| formula | symmetry | case | method | remark | shortest Ta–F separation, defect charge -1 [angstrom] |
|---|---|---|---|---|---|
| calcium fluoride (CaF2) | Fm-3m, No. 225 | Ta(i) center | r²SCAN | this charge state isn't settled | 2.14 |